| crystal | system | functional | remark | result |
|---|---|---|---|---|
| interstitial H in a stack of amorphous HfO2 between TiN(001) electrodes with 5.2 more O per nm² | 6.1 Å from the electrode's outer plane at interface 1, in the amorphous HfO2, 8.6×10¹³ per cm² | LAK | one site in one model; includes a wider rearrangement of the stack; only one void was searched; not checked against measurements | defect formation energy for electrons exchanged with the electrode Fermi level, with respect to H2 molecules -0.20 eV |
| oxygen vacancy in W(110)/a-HfO2/W(110) stack | in a-HfO2, 5.8 Å from the outermost atomic plane of the electrode at interface 1, coordinated by 4 Hf, 8.8×10¹³ cm⁻² | LAK | one site in one model; not checked against measurements | defect formation energy for electrons exchanged with the electrode Fermi level, with respect to O2 molecules 5.88 eV; scavenging energy for moving this site's O to an interstitial site inside the electrode (negative = favourable) 6.55 eV; O transfer energy from this site to the nearer interface (negative = favourable) 1.59 eV |
| La in place of Al in the a-Al2O3 stack between TaN(001) electrodes, with an added 4.8 O/nm² | in a-Al2O3, 8.6 Å from the outermost atomic plane of the electrode at interface 2, coordinated by 4 O, 8.0×10¹³ cm⁻² | HSE | one site in one model; the defect moves or rebonds away from this site; includes a wider rearrangement of the stack; a hybrid's energy for a metal is a doubtful reference; not checked against measurements | formation energy at the electrode's Fermi level (against double hcp La and fcc Al) 0.54 eV |
| Ti on Hf's site in a stack of amorphous HfO2 and amorphous SiO2 between TiN(001) electrodes with 1.7 more O per nm² | 2.1 Å from the electrode's outer plane at interface 1 (with the amorphous HfO2), at a site bonded to 1 N + 6 O, 8.6×10¹³ per cm² | LAK | one site in one model; includes a wider rearrangement of the stack; not checked against measurements | formation energy at the electrode's Fermi level (against hcp Ti and hcp Hf) 0.26 eV |
| O occupying one N site in a stack of orthorhombic-phase Hf0.5Zr0.5O2 between (111)-oriented TiN electrodes | electrode side of interface 1, 1.2 Å from the interface, 6 Ti neighbours, 6.3×10¹³ /cm² | LAK | one site in one model; far spins add noise; not checked against measurements | formation energy with the electron reservoir at the electrode Fermi level and O2 and N2 molecules as the atomic reservoirs -1.40 eV |
| H on O's site in a stack of amorphous Al2O3 between Mo(110) electrodes | 0.9 Å from the electrode's outer plane at interface 1, at a site bonded to 1 Al + 3 Mo, 8.9×10¹³ per cm² | r²SCAN | one site in one model; the defect moves or rebonds away from this site; includes a wider rearrangement of the stack; not checked against measurements | formation energy with the electron reservoir at the electrode Fermi level and H2 and O2 molecules as the atomic reservoirs 3.70 eV |
| N on O's site in a stack of orthorhombic Hf0.5Zr0.5O2 between W(001) electrodes with 6.0 more O per nm² | in o-Hf0.5Zr0.5O2, 9.1 Å from the electrode surface plane at interface 2, 2 Hf + 1 Zr site coordination, areal density 7.5×10¹³ cm⁻² | r²SCAN | one site in one model; not checked against measurements | formation energy with the electron reservoir at the electrode Fermi level and N2 and O2 molecules as the atomic reservoirs 3.79 eV |
| a C vacancy in a stack of monoclinic HfO2(001) between TaC(001) electrodes | 4.4 Å inside the electrode from interface 1, at a site bonded to 6 Ta, 7.5×10¹³ per cm² | HSE | one site in one model; not checked against measurements | formation energy at the electrode's Fermi level (against graphite) -0.04 eV |
| Al substituting for Zr in a TiN(001)/monoclinic ZrO2(010)/TiN(001) stack carrying 5.5 extra O atoms per nm² | in the m-ZrO2 dielectric, 5.9 Å from the terminating plane of the electrode at interface 1, first shell of 7 O, density per area 9.2×10¹³ cm⁻² | r²SCAN | one site in one model; not checked against measurements | E^f with the electron chemical potential at the electrode Fermi level, referred to elemental fcc Al and hcp Zr 2.32 eV |
| N vacancy in an O-enriched stack of amorphous Ta2O5 between TiN(001) electrodes, 5.2 extra O per nm² | electrode surface layer at interface 1, local coordination 5×Ti, areal concentration 8.6×10¹³ cm⁻² | HSE | one site in one model; not checked against measurements | defect formation energy for electrons exchanged with the electrode Fermi level, with respect to N2 molecules 2.18 eV |
| Al replacing Si in the Ru(0001) / a-SiO2 / Ru(0001) stack with 1.1 O atoms per nm² in excess | in a-SiO2, 10.3 Å from the outermost atomic plane of the electrode at interface 1, coordinated by 4 O, 10.5×10¹³ cm⁻² | r²SCAN | one site in one model; a lone defect's would differ; not checked against measurements | formation energy at the electrode's Fermi level (against fcc Al and Si) 1.12 eV |
| oxygen vacancy in Pt(111)/a-Al2O3/Pt(111) stack | mixed Al/Pt site (2 Al, 1 Pt), 2.2 Å from the electrode's outermost plane at interface 2, 9.9×10¹³ cm⁻² | HSE | one site in one model; run without spin; not checked against measurements | defect formation energy for electrons exchanged with the electrode Fermi level, with respect to O2 molecules 3.33 eV; scavenging energy for moving this site's O to an interstitial site inside the electrode (negative = favourable) 4.18 eV; O transfer energy from this site to the nearer interface (negative = favourable) 2.17 eV |
| O interstitial in a stack of amorphous HfO2 between two TaN(001) electrodes | 6.6 Å from the electrode's outer plane at interface 1, in the amorphous HfO2, 8.0×10¹³ per cm² | LAK | one site in one model; the defect moves or rebonds away from this site; includes a wider rearrangement of the stack; only one void was searched; not checked against measurements | defect formation energy for electrons exchanged with the electrode Fermi level, with respect to O2 molecules -3.93 eV |
| Ti3AlC(001)/m-HfO2(001)/Ti3AlC(001) stack with an interstitial H | 1.8 angstrom from the electrode's outer atomic plane at interface no. 1, 7.5×10¹³ per square centimetre | GGA-PBEsol | one site in one model; not checked against measurements | defect formation energy for electrons exchanged with the electrode Fermi level, with respect to H2 molecules -0.70 eV |
| La replacing Si in the Mo(110) / a-SiO2 / Mo(110) stack with 1.8 O atoms per nm² in excess | in a-SiO2, 3.9 Å from the outermost atomic plane of the electrode at interface 1, coordinated by 4 O, 8.9×10¹³ cm⁻² | GGA-PBEsol | one site in one model; the defect moves or rebonds away from this site; includes a wider rearrangement of the stack; not checked against measurements | formation energy at the electrode's Fermi level (against double hcp La and Si) -3.68 eV |
| an O vacancy in a stack of monoclinic HfO2(010) between Mo(110) electrodes with 5.6 more O per nm² | 9.4 Å from the electrode's outer plane at interface 1, in the monoclinic HfO2, at a site bonded to 4 Hf, 9.4×10¹³ per cm² | r²SCAN | one site in one model; not checked against measurements | defect formation energy for electrons exchanged with the electrode Fermi level, with respect to O2 molecules 6.76 eV; scavenging energy for moving this site's O to an interstitial site inside the electrode (negative = favourable) 5.91 eV; O transfer energy from this site to the nearer interface (negative = favourable) 2.86 eV |